PBE run on ordered W0.75Mo0.25O3 [No. 25], (001) plane strained biaxially by +1.5% (remark: doubtful) finished: hole mass (harmonic mean over directions) = 1.732 m_e
rVV10 run on SiPS3 [Pc] finished: hole mass (harmonic mean over directions) = 1.324 m_e